First-principles data

At the AM05 level, orthorhombic CoPdSi2 (Pmn2_1, orthorhombic) (2:2 superlattice) (remark: doubtful: it includes the strain energy of another functional's geometry) shows a formation enthalpy of -0.64 eV atom⁻¹.

At the HSE06 level, YScN2 (P4/nmm) (2 + 2 superlattice) shows a formation enthalpy of -1.95 eV atom⁻¹.

At the r²SCAN-L level, VSb (P6/mmm) (remark: doubtful: it includes the strain energy of another functional's geometry) shows a formation enthalpy of -0.10 eV atom⁻¹.

According to LDA, orthorhombic MgIr2Sn2 (Pmmn, orthorhombic) (remark: doubtful: it includes the strain energy of another functional's geometry) has a formation enthalpy of -0.34 eV atom⁻¹.

According to PBEsol, tetragonal Ca2Mn2SbAsH2 (P4mm, tetragonal) (1:1 superlattice) (remark: not the ground state) has a formation enthalpy of -0.54 eV atom⁻¹.

At the MACE-MPA-0 (machine-learned potential) level, tetragonal Ta2Ni3 (P4/nmm, tetragonal) shows a formation enthalpy of -0.28 eV atom⁻¹.

At the HSE06 level, Ti4Cu3Ni3 (Cmme) (2 + 2 superlattice) shows a formation enthalpy of -0.21 eV atom⁻¹.

According to N12, NbAsP (Cm) has a formation enthalpy of -0.74 eV atom⁻¹.

According to PET-OMat-S (machine-learned potential), monoclinic CoIrNiPtCu6 (Pm, monoclinic) (1:1 superlattice) has a formation enthalpy of 0.00 eV atom⁻¹.

At the PET-OMat-S (machine-learned potential) level, hexagonal V2N shows a formation enthalpy of -1.01 eV atom⁻¹. In experiments on V2N (P-31m), the formation enthalpy is -264.5 kJ/mol, or -0.9138 eV/atom (298 K).

According to MACE-MPA-0 (machine-learned potential), orthorhombic AgCu2 (Cmcm, orthorhombic) has a formation enthalpy of 0.09 eV atom⁻¹.

According to OFR2, orthorhombic ordered MoAs0.5P0.5 (Pmm2, orthorhombic) (1:1 superlattice) (remark: doubtful: it includes the strain energy of another functional's geometry) has a formation enthalpy of -0.47 eV atom⁻¹.

According to r2SCAN, tetragonal Ti2Mn (I4/mmm, tetragonal) has a formation enthalpy of -0.04 eV atom⁻¹.

At the r2SCAN level, orthorhombic NbNi2 (Immm, orthorhombic) shows a formation enthalpy of -0.22 eV atom⁻¹.

At the HSE06 level, tetragonal Ba2OTe (P4/nmm, tetragonal) shows a formation enthalpy of -2.37 eV atom⁻¹.

At the r2SCAN level, orthorhombic CrAu5 (Cmmm, orthorhombic) shows a formation enthalpy of -0.06 eV atom⁻¹.

According to LDA, tetragonal V2Pd (P4/nmm, tetragonal) (remark: doubtful: it includes the strain energy of another functional's geometry) has a formation enthalpy of -0.17 eV atom⁻¹.

According to SCAN+rVV10, orthorhombic MnFeCo6Ga4 (Cmmm, orthorhombic) (1:1 superlattice) (remark: doubtful: it includes the strain energy of another functional's geometry) has a formation enthalpy of -0.26 eV atom⁻¹.

According to WC, cubic PbTiS3 (Pm-3m, cubic) (remark: doubtful: it includes the strain energy of another functional's geometry) has a formation enthalpy of -0.82 eV atom⁻¹.

According to SevenNet-0+D3(BJ) (machine-learned potential), monoclinic ordered Ag2SiTe0.5S0.5Se2 (Cm, monoclinic) (1:1 superlattice) has a formation enthalpy of -0.23 eV atom⁻¹.

At the HSE06 level, triclinic La2AgAuO4 (P-1, triclinic) (1:1 superlattice) shows a formation enthalpy of -2.29 eV atom⁻¹.

At the MS0 level, orthorhombic Hf4RuRh3 (Amm2, orthorhombic) (remark: doubtful: it includes the strain energy of another functional's geometry) shows a formation enthalpy of -0.92 eV atom⁻¹.

According to HSE06, tetragonal Ga2VPO8 (P-4, tetragonal) (1:1 superlattice) has a formation enthalpy of -2.28 eV atom⁻¹.

According to OFR2, tetragonal Ta2Ti2WRu3 (P4/mmm, tetragonal) (4:4 superlattice) has a formation enthalpy of -0.43 eV atom⁻¹.

At the MS1 level, tetragonal Fe2Pt2NiAuCu2 (P-4m2, tetragonal) (1:1 superlattice) shows a formation enthalpy of -0.19 eV atom⁻¹.

At the r²SCAN+rVV10 level, tetragonal ScHfN2 (P4/mmm, tetragonal) (remark: doubtful: it includes the strain energy of another functional's geometry) shows a formation enthalpy of -2.26 eV atom⁻¹.

At the optB86b-vdW level, orthorhombic Hf2ZrScNb4 (Cmm2, orthorhombic) (2:2 superlattice) (remark: doubtful: it includes the strain energy of another functional's geometry) shows a formation enthalpy of 0.10 eV atom⁻¹.

At the MACE-MPA-0 (machine-learned potential) level, orthorhombic MnRh5 (Cmmm, orthorhombic) shows a formation enthalpy of -0.09 eV atom⁻¹.

According to RPA@r²SCAN, trigonal PtSeS (P3m1, trigonal) has a formation enthalpy of -0.42 eV atom⁻¹.

According to PBEsol, hexagonal RbZnAs (P6_3/mmc, hexagonal) has a formation enthalpy of -0.42 eV atom⁻¹.

At the r²SCAN+rVV10 level, cubic TiRhCu4 (F-43m, cubic) shows a formation enthalpy of -0.19 eV atom⁻¹.

According to LDA, perovskite-type RbNbO3 (Amm2) (remark: doubtful: it includes the strain energy of another functional's geometry) has a formation enthalpy of -2.85 eV atom⁻¹.